At the r²SCAN with HSE06 band edges level, a S vacancy (V_{S}) in MgMo3S4 (magnesium molybdenum sulfide) (space group P-1, no. 2) (2i site at (0.4, 0.21, 0.14)) shows a trap level Et − Ev (-/0) of 1.47 eV and a trap depth Ec − Et (-/0) of 0.42 eV.
According to r²SCAN+rVV10 with HSE06 band edges, a substitutional Ba impurity at the Au site (Ba_{Au}) in Au3NbTe4 (gold niobium telluride) (space group P-43m, no. 215) (optimal growth conditions for forming the defect) has a formation energy for EF in the middle of the band gap of 2.56 eV.